DFT results

| crystal | system | functional | remark | C_Q(⁷¹Ga) [MHz] |
|---|---|---|---|---|
| amorphous In-Ga-Zn oxide (In:Ga:Zn = 1:4:1) | Ga atom (bonded to 4 O; 3.82 Å from the defect) at interstitial H (charge -1; as H on metal; nearest metals Ga at 1.6 Å, Zn at 1.8 Å, Ga at 2.8 Å, Ga at 2.9 Å and Ga at 3.0 Å) | LAK on r2SCAN geometries | such values missed their lab check; a learned potential made the glass; usually not the lowest form at this charge | 18.3 |